Simulation summary

Calculations on dissolved Bi in ZrB2 [P6/mmm] (rich limits set by the pure elements or spontaneous vacancies, ignoring other compounds) with optB86b-vdW on r2SCAN geometries (remark: the same calculation in r2SCAN missed its lab check; may not be converged with the cell's size; this route is in doubt) yield an equilibrium activation energy of diffusion by Zr vacancies, from its most stable site (Zr-rich) of 10.24 eV and an equilibrium activation energy of diffusion by Zr vacancies, from its most stable site (B-rich) of 7.08 eV.